Calculated properties

With r2SCAN-D4/SMD//B3LYP-D4, we obtain for Ge-O bond breaking by F⁻(aq) in GeO2 modeled as a Ge(OH)3-OGe(OH)3 cluster (4 further explicit waters, etchant at 1 mol/L, associative path) (remark: this method missed its lab check) a relative Gibbs energy of the post-reaction complex (25 °C, separated reactants as zero) of -14.7 kJ/mol. With DLPNO-CCSD(T)/CBS//B3LYP-D4 plus ωB97M-V/SMD solvation, we obtain for B–O bond cleavage in BF2-OSi(OH)3 (a borosilicate glass cluster model) by HF in aqueous solution (3 further explicit waters, etchant at 1 mol/L, associative path) (remark: this method missed its lab check) a relative Gibbs energy of the post-reaction complex (25 °C, separated reactants as zero) of -40.0 kJ/mol. Calculations on the aqueous cleavage of the Si-O bond of Si(OH)3-OGe(OH)3 (a cluster model of SiGe's oxide) by HF with HCl (3 further explicit waters, etchant at 1 mol/L, its parts already together, associative path) with ωB97M-V/C-PCM//B3LYP-D4 (remark: this method missed its lab check) yield a relative Gibbs energy of the post-reaction complex (25 °C, separated reactants as zero) of -2.2 kJ/mol. With ωB97M-V/SMD//B3LYP-D4, we obtain for Si–N bond cleavage in Si(CH3)2(NH2)-NHSiH3 (a cluster model of SiCN) by H2PO4⁻ in aqueous solution (3 further explicit waters, etchant at 1 mol/L, associative path) (remark: this method missed its lab check) a relative Gibbs energy of the post-reaction complex (25 °C, separated reactants as zero) of -15.1 kJ/mol.